Simulation summary

According to DFT-r2SCAN, La6ZrO12 (R-3) has a V_zz(La) of 8.12 ×10²¹ V/m², an EFG asymmetry (La) of 0.45, a magnitude of C_Q(La) of 40.4 MHz, a highest nuclear quadrupole resonance frequency of lanthanum of 8.48 MHz, a V_zz(Zr) of 11.5 ×10²¹ V/m² and an EFG asymmetry (Zr) of 0.00.
According to r²SCAN + spin-orbit coupling, Ca2ZnMoO6 (P2_1/c) has a SOC-corrected r2SCAN band gap of 2.64 eV.
At the DFT-r2SCAN level, RbNa3Cu2P2 (Pm) shows a magnitude of C_Q(Cu) of 52.7 MHz and a highest nuclear quadrupole resonance frequency of copper of 26.5 MHz.
According to r²SCAN+rVV10 shifted to the HSE06 gap, Na3TlAs2 (Ibam) has a calculated E_onset − E_g of 0.22 eV, an absorption threshold for vertical transitions at α = 10 μm⁻¹ of 2.19 eV, a direct contribution to the absorption coefficient at 589 nm of 3.8 per μm and a η_max of an ideal 0.5 μm thick solar cell (direct transitions only) of 25.1 %.